Calculated properties

Task: estimate the r²SCAN result for calcium and hafnium co-doped AlN, hexagonal BN-like polymorph with planarity enforced, 8.33% and 8.33% of cation sites respectively (epitaxial constraint: wurtzite-phase (0001), biaxial strain +1%, single quasirandom configuration, Al40Ca4Hf4N48) (remark: not checked against measurements).
Answer: ΔE relative to the wurtzite film 304.3 meV per formula unit

Task: estimate the r²SCAN result for calcium and hafnium co-doped GaN, hexagonal BN-like polymorph with planarity enforced, 8.33% and 8.33% of cation sites respectively (epitaxial constraint: wurtzite-phase (0001), biaxial strain 0%, single quasirandom configuration, Ga40Ca4Hf4N48) (remark: not checked against measurements).
Answer: ΔE relative to the wurtzite film 437.2 meV per formula unit

Task: estimate the LDA result for held-flat layered hexagonal Al0.75Sc0.25N with 6.25% O substituting on the anion sublattice and 2.08% charge-compensating vacancies on the cation sublattice (epitaxial constraint: wurtzite-phase (0001), biaxial strain +3%, single quasirandom configuration, Al35Sc12N45O3) (remark: not checked against measurements).
Answer: ΔE relative to the wurtzite film 68.0 meV per formula unit

Q: What does LDA give for magnesium and silicon co-doped AlN, hexagonal BN-like polymorph with planarity enforced, 16.7% and 16.7% of cation sites respectively (epitaxial constraint: wurtzite-phase (0001), biaxial strain -1%, single quasirandom configuration, Al32Mg8Si8N48) (remark: not checked against measurements)?
A: The ΔE relative to the wurtzite film is 476.1 meV per formula unit.

Task: estimate the r2SCAN+rVV10 result for zinc and zirconium co-doped AlN, hexagonal BN-like polymorph with planarity enforced, 16.7% and 16.7% of cation sites respectively (epitaxial constraint: wurtzite-phase (0001), biaxial strain 0%, single quasirandom configuration, Al32Zn8Zr8N48) (remark: not checked against measurements).
Answer: ΔE relative to the wurtzite film 312.3 meV per formula unit

Task: estimate the r2SCAN+rVV10 result for AlN with 6.25% cation-site Si doping compensated by 2.08% cation-site vacancies in the layered-hexagonal (h-BN-type) phase, layers held planar (epitaxial constraint: wurtzite-phase (0001), biaxial strain +1%, single quasirandom configuration, Al44Si3N48) (remark: not checked against measurements).
Answer: ΔE relative to the wurtzite film 337.2 meV per formula unit

Q: What does r2SCAN+rVV10 give for layered hexagonal (held flat) AlN with Ca on 16.7% of the cation sites and Si on 16.7% of the cation sites (clamped to the wurtzite phase's (0001) plane at -2% biaxial strain, one quasi-random Al32Ca8Si8N48 cell) (remark: not checked against measurements)?
A: The ΔE relative to the wurtzite film is 574.0 meV per formula unit.